First-principles data

[HISS] interstitial H near the β-Ga2O3(-201)/a-Al2O3 interface, 4.2 Å deep in the amorphous Al2O3 measured from interface #2, number of bonds: 1 to O for charge +1 e, 2 to Al for charge -1 e (remark: one site in one model; one charge is only metastable; the same calculation in HSE06 missed its lab check): ε(+1/0) above the β-Ga2O3 valence band maximum = 7.22 eV
[r²SCAN with semicore states] amorphous indium gallium zinc oxide with an atomic ratio of In:Ga:Zn = 1:3:2, Zn atom (bonded to 5 O at 1.96 to 2.20 Å), quenched sample no. 8, free of defects (remark: such values missed their lab check; a learned potential made the glass): nuclear quadrupole coupling constant C_Q of ⁶⁷Zn = -6.0 MHz
[r²SCAN+rVV10] a-SiO2 terminated by OH at an areal density of 4.1 nm⁻², band of the twist of CH2 bonded to two C (mixed with the C-C stretch of CH2 bonded to C and N; rock of CH2 bonded to C and N; the lower in wavenumber of 2 such; one mode per cell) at the reacting site after the step O-H* + SiMe3(NC4H8) → O-SiMe2(NC4H8)* + CH4, cell area 1.5 nm² (remark: one small patch, and a learned potential made the glass; the product may have lower forms): share of the assigned vibration in the band = 22 %
[DFT-HSE06] rhombohedral bismuth(III) selenide, Sr_Bi: closest strontium–selenium distance, charge state -1 = 3.03 Å, displacement of Sr from the lattice site in charge state -1 = 0.02 Å
[DFT-r2SCAN] amorphous In-Zn oxide (In:Zn = 5:1), In atom (bonded to 5 O; 2.65 Å from the defect) at interstitial H (charge -1; as a hydroxyl; nearest metals Zn at 2.6 Å, In at 2.6 Å, In at 2.7 Å, In at 2.8 Å and In at 2.8 Å) (remark: not checked against measurements; a learned potential made the glass; it may ionize in a larger cell; metals trap two of the electrons, and in HSE06 such forms are almost never as stable as charge +1; includes a lasting rearrangement of the glass; without the cell's charged background, about 0.2 eV higher per unit of positive charge; with the core hole its sign may differ): initial-state In 1s binding energy relative to the average for indium in the defect-free film = 0.17 eV, In 1s BE shift (initial state only, same atom, defective minus pristine) = 0.31 eV
[DFT-HSE06] YAG (yttrium aluminum garnet), Se_O (remark: the host's gap may be too narrow): charge-state transition level (4+/2+) referenced to the VBM = 1.97 eV, charge-state transition level (4+/2+) under the CBM = 4.31 eV, charge-state transition level (2+/0) referenced to the VBM = 2.17 eV, charge-state transition level (2+/0) under the CBM = 4.11 eV
[RPBE//r²SCAN+rVV10] CaF2 (bulk) in Fm-3m, etch reaction CaF2(s) + H2(g) → CaHF(g) + HF(g) (remark: only r2SCAN+rVV10 has a lab check's verdict): overall reaction energy per atom removed = 5.35 eV
[RPBE-D3//r²SCAN+rVV10] Ru(EtCp)2 adsorbed on bare GaN(10-10), 0.55 intact molecules per nm² (remark: not checked against measurements; partly dissociated, with a bond stretched by over 18%): adsorption energy E_ads (negative = exothermic) = -1.85 eV
[ωB97X-D3(BJ)] reaction of Rh(OH)2Cl with H2O to form Rh(OH)3 and HCl in the gas phase: ΔS of reaction at 1 bar and 298 K = -22.7 J/(mol K), ΣZPE(products) − ΣZPE(reactants) = -4.1 kJ/mol
[DFT-r2SCAN] ruthenium aluminide (RuAl) in Pm-3m, freestanding (111) thin film (t = 1.12 nm), 13 atomic layers, Al-terminated on both sides, ordered F adlayer of 6.5 atoms/nm² on the top surface, T = 300 K, transport along [1-21] (remark: not checked against measurements): ballistic-limit G/W (chemical potential shift Δμ = -0.2 eV) = 12.4 G₀/nm, ballistic-limit G/W (chemical potential shift Δμ = -0.1 eV) = 11.9 G₀/nm, ballistic-limit G/W (chemical potential shift Δμ = +0.1 eV) = 10.1 G₀/nm, ballistic-limit G/W (chemical potential shift Δμ = +0.2 eV) = 9.08 G₀/nm
[r²SCAN ΔSCF] baddeleyite-type hafnia, (Cu_i + Zr_Hf) complex, charge -1, atom: O with 1 Cu at 2.02 Å, 2 Hf at 2.08 to 2.15 Å, 1 Zr at 2.17 Å and 1 O at 2.55 Å, 2.0 Å from the defect (remark: such values missed their lab check): O 1s core-level shift relative to the same site in the perfect crystal = -0.42 eV, O 1s binding energy minus its site-averaged value in the defect-free lattice = -0.66 eV, initial-state contribution to the O 1s core-level shift relative to the same site in the perfect crystal = 0.02 eV, final-state contribution to the O 1s core-level shift relative to the same site in the perfect crystal = -0.44 eV
[transition-state theory with Eckart tunneling on r²SCAN-D4//ωB97X-D3(BJ)] the gas-phase protolysis Al(CH3)2Cl + (CH3)2NNH2 → Al(CH3N(CH3)NH)(CH3)Cl + CH4 (remark: the same calculation in ωB97M-V missed its lab check on rates): log10 of the bimolecular rate constant in cm³/(molecule·s) at 100 °C (high-pressure limit) = -14.7, log10 of the bimolecular rate constant in cm³/(molecule·s) at 200 °C (high-pressure limit) = -14.9, log10 of the bimolecular rate constant in cm³/(molecule·s) at 300 °C (high-pressure limit) = -14.9, log10 of the bimolecular rate constant in cm³/(molecule·s) at 400 °C (high-pressure limit) = -15.0
[DFT-HSE06] regular Al-O bond near the Al2O3/4H-SiC(0001) interface, 1.3 Å into the amorphous Al2O3 from interface 1, the Si face, (0001), of 4H-SiC against Al2O3, total charge 0, reaction: Al-O + H2O → Al-OH + H-O (remark: one path at one site in one model; an end point may not be fully relaxed; r2SCAN's zero-point terms may not suit the hybrids; not checked against measurements): energy of the transition state with respect to the neutral site plus free H2O = 1.09 eV
[r²SCAN+rVV10//rev-vdW-DF2] reaction SiH2I2* → SiH2I* + I* on Si-terminated CoSi2(111) precovered with 2.7 Me-amd per nm², 1.49 nm² cell, Me-amd: N,N'-dimethylacetamidinate (remark: the same calculation in rev-vdW-DF2 missed its lab check on clean surfaces' barriers; the layer rearranges into a lower form than its reference; an adsorbed state may be short-lived; the layer has a lower arrangement that the search missed; the barrier may be too low, as DFT didn't follow the whole path): reverse Ea relative to isolated adsorbed products = 1.84 eV
[PBEsol on rescaled r²SCAN geometries] Pt2Si in I4/mmm, free-standing 0.46 nm diameter [110] nanowire, 6 atoms per repeat, as Pt4Si2 (remark: partly reconstructed from the ideal cut): electronic density of states at the Fermi energy, N(EF) = 0.375 states/(eV atom)
[RPBE//r²SCAN+rVV10] β-Si3N4(0001) with 6.0 NH2 and 6.0 NH per nm², etch step (*N)2(*NH)Si(CH3) + HF(g) + H2O(g) → (*N)2SiF(CH3)···*NH2 + H2O(g) (HF adding across the Si-N back bond (to *NH), with H2O as the proton's relay), 1.50 nm² cell (remark: r2SCAN+rVV10 missed its lab check on barriers; a proton is already shared or passed in the adsorbed state): activation energy Ea with respect to the adsorbed reactant state = 1.64 eV
[transition-state theory with Eckart tunneling on r²SCAN-D4//ωB97X-D3(BJ)] gas-phase silylation Rh(hfac)(CO)2 + SiHCl3 → Rh(SiCl3)(CO)2 + Hhfac, Hhfac: hexafluoroacetylacetone (enol), hfac: hexafluoroacetylacetonate (remark: not checked against measurements): log10 of the bimolecular rate constant in cm³/(molecule·s) at 100 °C (high-pressure limit) = -26.5, log10 of the bimolecular rate constant in cm³/(molecule·s) at 200 °C (high-pressure limit) = -24.0, log10 of the bimolecular rate constant in cm³/(molecule·s) at 300 °C (high-pressure limit) = -22.4, log10 of the bimolecular rate constant in cm³/(molecule·s) at 400 °C (high-pressure limit) = -21.2
[r²SCAN+rVV10] otherwise H-terminated Si(001)-(2×1) with rebonded SB steps, reaction SiH3Cl(g) → SiH2Cl* + H* (dissociative adsorption) at the two atoms of the upper terrace's last dimer (bare Si and bare Si), 4.73 nm² surface cell (remark: this method missed its lab check on barriers): energy barrier measured from the adsorbed state = 0.26 eV, energy of the transition state above the separated reactants = -0.04 eV, Ea,rev = 2.24 eV, overall kinetic barrier (largest cumulative energy climb between any state and a later one) = 0.26 eV
[PBEsol on HSE06 geometries] beta-Ga2O3 in C2/m, Sr on Ga's site, charge +2, spin 3/2, on the Ga site with 6 O at a mean 2.00 Å, about Cs symmetry, nucleus: Ga with 4 O at 1.81 to 1.88 Å, 1.88 Å from the atom with the most spin, mean of 2 alike (remark: a lower, rearranged state exists; a state with opposed spins is lower; the ground state is unsure): e²qQ/h for ⁶⁹Ga = 19.4 MHz, integrated spin magnetization in the atom's Voronoi volume = -0.001 electrons
[rev-vdW-DF2] dissociation of adsorbed Ir(acac)(CO)2 into Ir(CO)2* and acac* on iridium(211) bearing a NH precoverage of 7.7 nm⁻², 1.82 nm² cell, acac: acetylacetonate (remark: this method missed its lab check on clean surfaces' barriers; it may split as it lands): activation energy (Ea) relative to the adsorbed reactant state = 0.33 eV
[r²SCAN+rVV10] amorphous phase of GeSe2, reaction Ge-Se + HF → Ge-F + H-Se of one molecule with one Ge-Se bond, attack on Ge bonded to 4 Se, cleaving one 2.4 Å bond to Se that bridges 2 Ge at 79°, site chosen for low product energy (remark: a learned potential made the glass): ZPE(pre-reaction complex) − ZPE(free molecule) − ZPE(empty glass) = 0.04 eV, ZPVE contribution to the reaction energy ΔEr (w.r.t. the gas-phase reactant and guest-free glass) = 0.00 eV
[DFT-r2SCAN] TiN(001)/m-HfO2(010)/TiN(001) stack, O atom (bonded to 3 Hf at 2.02 to 2.13 Å; 2.7 Å from the defect's centre; 4.5 Å into the monoclinic HfO2(010) from the electrode's outer plane) at interstitial C (2.1 Å into the monoclinic HfO2(010) from the electrode's outer plane) in a stack (remark: one small model of the interface; the stack has a lower, rebuilt form; includes a wider rearrangement of the stack; atoms move off their sites): topological (Bader) charge of O in the ground state = -1.31 e, core-hole-induced increase in on-site electron occupation for bands within about 1 eV of EF = 0.00
[r²SCAN+rVV10] a shorted capacitor of monoclinic (P21/c) HfO2 (001) between Ru(0001) electrodes, 8 cation planes thick, clamped to the polar phase's lattice, twofold axis a along the polar phase's long axis, hcp Ru strained to fit the film, abrupt single-domain model, planes counted from an interface, mean of both sides (remark: not checked against measurements; the electrode is strained by up to 6.4%): layer-resolved density of states at EF for cation layer 1 = 0.11 per eV per cation, layer-resolved density of states at EF for cation layer 2 = 0.0039 per eV per cation, layer-resolved density of states at EF for cation layer 3 = 0.00025 per eV per cation, layer-resolved density of states at EF for cation layer 4 = 1.5e-05 per eV per cation
[HISS] MgO in Fm-3m, C on O's site, net spin 1 μB at charge +5 and 0 μB at charge +4 (remark: it has rearranged away from the named sites; one charge is never the lowest (negative U); an unsure charge correction; such values missed their lab check): full width at half maximum of the emission band at 0 K for electron capture at charge +5 = 0.90 eV